First-principles data

Q: What does PET-OMat-S (machine-learned potential) give for the (001) surface plane of orthorhombic vanadium trifluoride (Pnma) (7.8 Å thick)?
A: The γ_surf is 0.75 J/m^2.